r²SCAN ΔSCF on r²SCAN+rVV10 geometries run on bare GaN(10-10), C atom (in C5HF6O2; bonded to 3 F and C; C-F 1.31 to 1.47 Å, C-C 1.50 Å) of reacted hexafluoroacetylacetone (enol) (split into C5HF6O2 (on Ga and N) and H (on N)), coverage 1.01 per nm² (remark: not checked against measurements; other products may be lower; less sure, as electrons probably drifted into a level that the hole pulls down) finished: C 1s CLS (reference: C in gas-phase Hhfac, bonded to 3 F and C, heavy-neighbour distances 1.34, 1.34, 1.34, 1.52 Å) = -1.72 eV, final-state (screening) part of the C 1s shift (relative to C bonded to 3 F and C in gaseous Hhfac, 1.34, 1.34, 1.34 and 1.52 Å from its heavy neighbours) = -1.64 eV
DFT (PBEsol) run on cubic Ir (iridium) [#225], Sn solute atom at the (111) surface, unreconstructed, with the B step (close-packed, with a triangular microfacet), on the vicinal (332) surface with terraces 12.5 Å wide, one Sn per 8.1 Å of step, with Sn in place of a step-edge Ir atom (remark: converged only to about 0.04 eV) finished: work function minus that of the bare surface = -0.16 eV
r²SCAN+rVV10 run on H:Si(100)-2×1 with both atoms of every dimer singly terminated, reaction Si-H* + Si3H8 → Si-SiH2(SiH3)* + SiH4 (ligand exchange on a hydrogen-ended surface), 1.18 nm² cell (remark: its k-points omit Γ, so the gap may be too wide) finished: lowest unoccupied energy level of the product slab with respect to vacuum, without any gaseous by-product = -3.55 eV
r²SCAN + transition-state theory with a kT/h prefactor run on threefold-coordinated Ge atom bonded to two Ge and one O, close to the HfO₂/Ge(001) interface, 0.4 Å into the Ge from interface 2, the lower (001) face of Ge against HfO2, total charge -1, reaction: Ge-H + H in a bond of the channel → bare Ge + H2 (remark: one path at one site in one model; the bonds that change differ from those named; may include a change elsewhere in the stack; an end point may not be fully relaxed; the products have a lower arrangement; not checked against measurements) finished: log10(k_reverse [s⁻¹]) at 125 °C, incl. ZPE = -2.0, log10(k_reverse [s⁻¹]) at 400 °C, incl. ZPE = 4.3
r²SCAN ΔSCF run on monoclinic gallia, Ca_Ga-Ti_Ga pair, charge 0, on the Ga site with 6 O at 1.94 to 2.07 Å, atom: Ca with 6 O at 2.15 to 2.35 Å, part of the defect (remark: such values missed their lab check, which had only other elements) finished: Ca 2p core-level shift with respect to Ca_Ga in the -1 charge state = 0.58 eV, initial-state contribution to the Ca 2p core-level shift relative to substitutional Ca on the Ga site in charge state -1 = 0.60 eV, final-state contribution to the Ca 2p core-level shift relative to Ca on the Ga site in charge state -1 = -0.02 eV
PBEsol ΔSCF on r²SCAN+rVV10 geometries run on amorphous InGaZnO₄ with 6.9 OH groups/nm², C atom (bonded to 3 H and N; one of 6 alike) of intact adsorbed In(NMe2)3, coverage 0.86 per nm² (remark: not checked against measurements; one small patch, and a learned potential made the glass; the surface is metastable, as it has a lower form) finished: core-level C 1s binding-energy shift (relative to C bonded to 3 H and N in gaseous In(NMe2)3) = -0.44 eV
HISS run on threefold-coordinated Si with two O and one Si neighbours and an unpaired dangling bond, near the SiO₂/Si(110) interface, 1.4 Å into the amorphous SiO2 from interface 1, total charge 0, reaction: Si-F + H2O → Si-OH + HF (remark: one path at one site in one model; the products have a lower arrangement; not checked against measurements) finished: final-state energy EFS measured from the neutral passivated site and gas-phase H₂O at infinite separation = 0.79 eV
HISS run on alpha-Al2O3 [R-3c], C on O's site, net spin 0 μB at charge +6 and 1 μB at charge +5, in a metastable form at charge +5 (remark: it has rearranged away from the named sites; one charge is never the lowest (negative U); the same atoms are lower as another defect; an unsure charge correction; this method missed its lab check) finished: E(6+/5+) - E_VBM = 3.35 eV, E_CBM - E(6+/5+) = 6.09 eV
HSE06 ΔSCF on r²SCAN+rVV10 geometries run on bare monoclinic ZrO2(-111), I atom (bonded to Hf, and to 2 Zr of the surface) of intact adsorbed HfI4, coverage 0.75 per nm² (remark: not checked against measurements) finished: I 3d5/2 core-level shift (CLS) from the line of I bound to Hf in gas-phase HfI₄ = -1.82 eV
harmonic transition-state theory on RPBE//rev-vdW-DF2 run on reaction Rh(acac)(cod)* + O* → Rh(CH3C(O)CHC(CH2)O)(cod)* + OH* on Rh(211) precovered with 7.9 O per nm², 1.78 nm² cell, acac: acetylacetonate, cod: 1,5-cyclooctadiene (remark: the surface itself rearranges; the layer rearranges into a higher form than its reference, and a lower one may exist; the barrier may be too high, as the path starts above the reactants' lowest state; may be too fast, as any rise to the separated fragments isn't counted) finished: lg(kf/s⁻¹) at 200 °C, site-normalised, unit coverages = -12.1, lg(kf/s⁻¹) at 300 °C, site-normalised, unit coverages = -7.8, lg(kf/s⁻¹) at 400 °C, site-normalised, unit coverages = -4.8
LAK ΔSCF on r²SCAN geometries run on amorphous In-Ga-Zn oxide (In:Ga:Zn = 2:3:1), O atom (neighbours In at 2.05 Å (which has 5 O), In at 2.08 Å (6 O), In at 2.13 Å (6 O)), defect-free, quenched sample 5 (remark: not checked against measurements; a learned potential made the glass) finished: EB(O 1s) − ⟨EB(O 1s, defect-free film)⟩ = -0.84 eV
ωB97X-D3(BJ) run on gaseous TiCl3(dmae)⁻, doublet, anion of: trichloro(2-dimethylaminoethoxo)titanium finished: min. Ti-Cl distance (centre to ligand) = 2.350 angstrom, longest Ti–Cl distance from the central atom to a ligand = 2.357 angstrom, Ti–O distance = 1.870 angstrom, Ti–N distance = 2.385 angstrom, smallest Cl–Ti–Cl bond angle = 97 degrees, largest Cl–Ti–Cl bond angle = 111 degrees
LAK on r²SCAN geometries run on C-doped GaSb (F-43m, 5.5×10²⁰ cm⁻³, 3.12% of Sb sites substituted), periodic array of neutral dopants, at the undoped r2SCAN+rVV10 lattice, no spin-orbit coupling (remark: not checked against measurements) finished: energy separation of the L valley from the lowest conduction band minimum in the undoped crystal = 0.126 eV, energy separation of the Δ valley at 0.81 ΓX from the conduction band edge in the undoped material = 0.455 eV
DFT (r2SCAN) run on amorphous In-Ga-Zn-O (In:Ga:Zn = 1:2:1), Zn atom (bonded to 4 O; 3.12 Å from the defect) at an O vacancy holding two H (charge +2; as one H on metal and a hydroxyl; the missing O was bonded to 2 Ga and 1 Zn; nearest metals Ga at 1.7 Å, Zn at 2.1 Å, Ga at 2.9 Å, Ga at 3.1 Å and Zn at 3.3 Å) (remark: not checked against measurements; a learned potential made the glass; includes a lasting rearrangement of the glass; without the cell's charged background, about 0.2 eV higher per unit of positive charge; with the core hole its sign may differ) finished: initial-state ΔBE(Zn 1s) vs. the Zn mean in the defect-free film = 0.17 eV, Zn 1s BE shift (initial state only, same atom, defective minus pristine) = 0.24 eV
HSE06-D3(BJ)//r²SCAN+rVV10 with a ωB97M-V cluster correction run on hydroxylated α-quartz SiO₂(0001) (9.7 geminal silanols/nm²), etch step (*O)SiF3 + HCl(g) + NH3(g) → *OH + NH3(g) + SiClF3(g) (HCl breaking the last Si-O back bond, with NH3 as the proton's relay; once the site has reacted with 1 HF), 1.44 nm² cell (remark: r2SCAN+rVV10 missed its lab check on barriers; a barrierless path may exist; a higher saddle may lie on the way; a proton is already shared or passed in the adsorbed state; the saddle covers only a later part of the step) finished: reaction barrier measured from the adsorbed initial state = 1.64 eV, overall energy barrier (largest increase from any state to a subsequent one, including desorption) = 1.66 eV
r²SCAN + T-matrix and Boltzmann transport run on cubic ZnTe (zinc telluride) [#216], N_Te center, charge -1, no free-carrier scattering, 1e20 defects/cm³ (remark: this method missed its lab check on dopants that give free carriers; the defect's scattering is probably a little low) finished: κ_lat at 300 K with the defect modeled as a pure force-constant perturbation = 13.3 W/m-K